DFT results

crystal & symmetry & method & result \\
\hline
NiSnO3 & R-3, no. 148 & r2SCAN+U & free energy of adsorbed OH 1.64 eV; overpotential of oxygen evolution 0.98 V; free energy of the step from OH to O 2.21 eV \\
inverse spinel CuFe2O4 & Imma, no. 74 & r²SCAN & free energy of adsorbed OH 0.36 eV; overpotential of oxygen evolution 0.83 V; free energy of the step from OH to O 2.06 eV; distance from 1.6 eV of the free energy of the step from OH to O 0.46 eV \\
Ba6Nd2YMo3O18 & C2/m, no. 12 & r2SCAN+U & free energy of adsorbed OH -0.55 eV; overpotential of oxygen evolution 1.85 V; free energy of the step from OH to O 0.39 eV; distance from 1.6 eV of the free energy of the step from OH to O 1.21 eV \\
TiVO4 & C2/m, no. 12 & r2SCAN+U & free energy of adsorbed OH 0.54 eV; overpotential of oxygen evolution 1.00 V; free energy of the step from OH to O 1.25 eV; distance from 1.6 eV of the free energy of the step from OH to O 0.35 eV \\
orthorhombic SnWO4 & - & r²SCAN & free energy of adsorbed OH 1.44 eV; overpotential of oxygen evolution 1.96 V; free energy of the step from OH to O 0.45 eV; distance from 1.6 eV of the free energy of the step from OH to O 1.15 eV \\
CaMnGeO4 & P2_1/c, no. 14 & r2SCAN+U & free energy of adsorbed OH 0.03 eV; overpotential of oxygen evolution 0.69 V; free energy of the step from OH to O 1.92 eV; distance from 1.6 eV of the free energy of the step from OH to O 0.32 eV \\